First-principles data

When Li2MgSnTe4 (I-4) is calculated with r²SCAN, the calculated minimum direct energy gap is 1.77 eV.